RPBE ΔSCF on r²SCAN+rVV10 geometries gives an Al atom (in C2H6Al; bonded to 2 C, and to 3 Cu of the surface) of the adsorbed product of the step AlHMe2 → AlMe2* + H* on adsorbate-free Cu (111) facet (surface coverage 1.14 nm⁻²) (remark: its lab check passed, but had no case like this; its calibration, in a metal, may not carry over; the product may have lower forms) an Al 2p3/2 core-level binding energy relative to EF (calibrated against one experimental peak) of 72.52 eV.

ωB97M-V//ωB97X-D3(BJ) predicts that the gas-phase ion-pair formation e⁻ + Mo(CO)(PH3) → Mo(PH3)⁻ (as loosely held pieces) + CO⁺ + e⁻ (remark: not checked against measurements; a ground state's spin is unsure; the neutral has a lower form) has an Eth (thermochemical, 0 K) of 14.78 eV.

r²SCAN+rVV10 gives the etch step (*N)2TiF2 + HF(g) + H2O(g) → (*N)TiF3 + *NH + H2O(g) (HF breaking the Ti-N back bond, with H2O as the proton's relay; once the site has reacted with 1 HF; Ti in place of the reacting Si atom; the site also has a dative bond to *NH2) on β-Si₃N₄(0001) with 6.0 × 10^14 cm⁻² NH₂ and 6.0 × 10^14 cm⁻² NH (lateral cell area of 1.50 nm²) a change in zero-point energy from the adsorbed state to the transition state of -0.06 eV, a ZPE correction to the transition-state energy (vs. separated reactants) of 0.08 eV and a zero-point correction to ΔEr, non-interacting reactants to non-interacting products of 0.13 eV.

LAK on r²SCAN geometries gives an In atom (bonded to 6 O; 2.71 Å from the defect) at interstitial H (charge -1; as a hydroxyl; nearest metals Ga at 2.4 Å, In at 2.5 Å, In at 2.7 Å, In at 2.7 Å and In at 2.8 Å) in amorphous In-Ga oxide (In:Ga = 2:1) (remark: such values missed their lab check, which had only other elements; a learned potential made the glass; metals trap two of the electrons, and in HSE06 such forms are almost never as stable as charge +1) an indium-115 quadrupolar coupling C_Q of -106 MHz.

r²SCAN on HSE06 geometries predicts that substitutional lithium on the gallium site complexed with substitutional titanium on the gallium site in monoclinic Ga₂O₃ (charge 0, spin 1/2, on the Ga site with 4 O at a mean 1.84 Å and the Ga site with 6 O at a mean 2.00 Å, about C1 symmetry, nucleus: Ga with 4 O at 1.83 to 1.86 Å, 3.31 Å from the atom with the most spin) has a ∫(ρ↑ − ρ↓) dV over the atom's Voronoi cell of -0.002 electrons.

r2SCAN meta-GGA predicts that an O atom (bonded to 2 In and 2 Zn; 2.60 Å from the defect) at an O vacancy with one H 2.7 Å away (charge -1; as H on metal; the missing O was bonded to 3 In and 1 Zn; the metals nearest to the vacant site are In at 1.5 Å, In at 2.1 Å, Zn at 2.2 Å, In at 2.4 Å and In at 3.7 Å) in amorphous In-Zn-O with In:Zn = 2:1 (remark: such values missed their lab check; a learned potential made the glass; it may ionize in a larger cell; metals trap two of the electrons, and in HSE06 such forms are almost never as stable as charge +1) has an electric quadrupole coupling constant C_Q of the O-17 nucleus of 1.74 MHz and an EFG asymmetry parameter η of 0.85.

r²SCAN on r²SCAN+rVV10 geometries predicts that the reaction La-O + NH3 → La-NH2 + H-O of one molecule with one La-O bond in a-La₂O₃ (one reaction site selected for a low transition state, bond length 2.55 Å, 6 O on the attacked La, 4 La on the leaving O, angles to that bond at O of 89°, 94° and 122°) (remark: the same calculation in r2SCAN+rVV10 missed its lab check on reaction energies; a learned potential made the glass; other bonds change too; the search is unsure in glasses with a metal; the attacked bond doesn't fully break) has a reaction energy relative to the gas-phase molecule and the pristine glass (negative = exothermic) of -0.03 eV.

HSE06 ΔSCF on r²SCAN+rVV10 geometries predicts that a surface Hf atom (bonded to 5 O and H; 0.9 Å below the adsorbate-free surface's top heavy atom) beside intact adsorbed GeH4 on bare monoclinic HfO2(001) (coverage 0.95 per nm²) (remark: its lab check passed, but had no case like this; the surface is metastable, as it has a lower form; at best metastable, as a reacted form is lower; less sure for a transition metal in a compound) has a Hf 4f7/2 BE shift from the substrate signal of 0.02 eV.

r2SCAN meta-GGA gives Ti at the Σ5(001) twist GB in fcc Al (substituted for Al, areal solute concentration 2.51 atoms/nm²) a shortest Ti-Al contact of 2.76 Å and an increase in normal expansion over the pure, solute-free grain boundary of -0.01 Å.

RPBE//r²SCAN+rVV10 predicts that the reaction BCl* → B* + Cl* (decomposition of an adsorbed fragment; the group's Cl moves to a surface Ge atom that is two bonds from its site) bridging the two atoms of one dimer (Ge and Ge) on otherwise clean Si(001)-2×1, with its top layer of Ge (2.36 nm² cell) (remark: not checked against measurements; a state with two lone dangling bonds may have a lower, spin-polarized form; the reference surface isn't in its lowest form) has a ΔE of 1.01 eV.

r2SCAN meta-GGA predicts that the 13 O atoms (those within 4 Å of the defect) at an O vacancy (charge +2; the missing O was bonded to 4 In; nearest metals In at 2.1 Å, In at 2.2 Å, In at 2.2 Å, In at 2.2 Å and Ga at 3.4 Å) in amorphous In-Ga-O with In:Ga = 1:1 (remark: not checked against measurements; a learned potential made the glass; without the cell's charged background, about 0.2 eV higher per unit of positive charge) has a mean initial-state ΔEB(O 1s) relative to the same atoms with no defect of 0.22 eV.

r²SCAN+rVV10 gives a shorted capacitor of tetragonal (P4mm) BaTiO₃ (001) on SrO-ended SrRuO₃(001) and under Ag(001) (17 cation planes, TiO₂-terminated, cubic perovskite SrRuO₃ and fcc Ag electrodes strained to the film, abrupt single-domain model, P down after spontaneous switching from P up) (remark: not checked against measurements; sensitive to spin; carriers spilled into the film in r2SCAN+rVV10, so barriers and fields reflect a pinned band edge, not the interface) an Ez in the film (+z along the out-of-plane polarization) of 0.5 MV/cm.

HSE06-D3(BJ)//r²SCAN+rVV10 gives the reaction Mn* + 2 Cl* + H2(g) → Mn vacancy + MnHCl(g) + HCl(g) at a top Mn atom (originally bonded to 5 Cl) on MnCl₂ surface with (101̄4) orientation (lateral cell area of 1.58 nm²) (remark: r2SCAN+rVV10 missed its lab check on which materials etch) a net reaction energy per atom removed of 4.65 eV.

TASK on r²SCAN geometries predicts that O-doped BP (F-43m, 6.7×10²⁰ cm⁻³, 1.56% of P sites substituted) (neutral dopant in a 3m configuration, repeated periodically, cell clamped at the dopant-free r2SCAN lattice, SO coupling ignored) (remark: not checked against measurements) has a calculated ⟨E⟩ − Ev of the majority-spin impurity band in the bandgap of 0.55 eV, a calculated E_bottom(in-gap impurity band, majority spin) − EV of 0.41 eV, a calculated top of the spin-up (majority) in-gap impurity band, referenced to the valence band top of 0.60 eV, an electron filling of the in-gap majority-spin dopant band of 100 %, a dopant (O) contribution to the spin-majority defect band in the gap of 6 % and a projection of the spin-up (majority) in-gap impurity band onto the atoms adjacent to O of 40 %.

PBEsol on r²SCAN geometries predicts that substitutional potassium on the tungsten site in tungsten nitride WN [Pm3̄m, cubic] (remark: not checked against measurements) has a dissolution energy of K with elemental bulk K and W as reference states of 7.69 eV.

HSE06-D3(BJ)//r²SCAN+rVV10 predicts that the reaction Cl* + H* → HCl(g) (recombinative desorption) at two top atoms that face each other across a trough (Ga-Cl and P-H) on (110) surface of GaP, otherwise clean (periodic cell with a 1.25 nm² cross section) (remark: its k-points omit Γ, so the gap may be too wide; the saddle may be that of another motion) has a calculated thin-slab band gap including surface states at the transition state of 2.37 eV.

LAK on r²SCAN geometries gives an O atom (bonded to 4 In; 2.26 Å from the defect) at interstitial H (charge -1; as a hydroxyl; nearest metals In at 2.6 Å, In at 2.7 Å, In at 2.7 Å, In at 2.9 Å and In at 2.9 Å) in amorphous In₂O₃ (remark: such values missed their lab check; a learned potential made the glass; metals trap two of the electrons, and in HSE06 such forms are almost never as stable as charge +1; includes a lasting rearrangement of the glass; the sign means little, as η is near 1) an electric quadrupole coupling constant C_Q of the O-17 nucleus of -1.67 MHz.

rev-vdW-DF2 predicts that an ordered monolayer of the thiol C11H24OS (R-SH → RS* + ½ H2, R = 11-hydroxyundecyl) on bare Au(111) (4.58 molecules per nm², 1 per cell) (remark: without the metal adatoms that real thiolates bind; without the herringbone reconstruction) has a number of gauche defects in the tails of 0 per cell, an average number of bonds to the surface of 2 per molecule and a mean bonding distance between sulfur in the molecule and gold in the surface of 2.49 Å.

r2SCAN meta-GGA predicts that an In atom (bonded to 5 O; to 6 O without the defect; 2.57 Å from the defect) at an O vacancy holding one H (charge +1; as H on metal; the missing O was bonded to 4 In; nearest metals In at 2.0 Å, In at 2.2 Å, In at 2.4 Å, In at 2.6 Å and In at 3.3 Å) in amorphous In-Ga-O with In:Ga = 3:1 (remark: such values missed their lab check, which had only other elements; a learned potential made the glass) has an indium-115 quadrupolar coupling C_Q of -163 MHz and an EFG asymmetry parameter η of 0.77.

DFT (PBEsol) gives the band of the bend of SiH bonded to three Si (2 modes per cell) at the reacting site after the step Si2H6(g) → Si2H5* + H* (at two neighbouring top atoms (bare Si and bare Si)) on otherwise H-covered Si(111) (1.2 nm² cell) (remark: the product may have lower forms) an intensity-weighted ⟨ν̃_harm⟩ of 590 cm-1.

PBE0-D3(BJ)/SMD//B3LYP-D4 with no outer waters predicts that the aqueous equilibrium [Cu(C5H7O2)(H2O)4]⁺ + C5H7O2⁻ ⇌ [Cu(C5H7O2)2(H2O)2] + 2 H2O (ligand, in any protonation state: acetylacetonate) (remark: the same calculation in ωB97M-V/SMD missed its lab check; the method's mean absolute error on like measurements is 10.0 log units) has a log10 of the complex formation constant at 25 °C of 14.0.

r²SCAN+rVV10 gives tetragonal (P42/nmc) ZrO2 with Sr on 6.25% of the cation sites and W on 6.25% of the cation sites (stress-free, one quasi-random Zr28Sr2W2O64 cell) an ECN of Sr of 7.8, an average bond length of Sr of 2.446 Å, an ECN of Zr of 6.5, an average bond length of Zr of 2.147 Å, an ECN of W of 4.6 and an average bond length of W of 1.856 Å.

DD-r²SCAN predicts that a vacancy of Te next to interstitial H in zinc-blende CdTe [F-43m] (in its lowest form at each charge) (remark: the pair may not be bound; not checked against measurements) has a lowest of the three principal elastic dipole components, charge +3, Fermi level pinned to the VBM (positive = lattice dilation) of 14.9 eV, a middle of the three eigenvalues of the elastic dipole P, charge state q = +3, Fermi level pinned at the VBM, P > 0 for expansion of 16.2 eV and a P_max(q = +3, EF = E_VBM), largest eigenvalue of the elastic dipole tensor (positive = expansion) of 16.5 eV.

r²SCAN+rVV10 gives a lone P adatom on W-terminated WC(0001) with nothing else adsorbed a nearest-neighbor W distance at the saddle point of the minimum-barrier hop of 2.31 Å, a height h at the TS of the most favorable hop, above the top atom of the clean surface of 1.86 Å, a Bader charge at the transition state of the lowest-barrier hop of -0.82 e and an absolute Hirshfeld spin moment of the adatom at the saddle point of the easiest hop of 0.00 μ_B.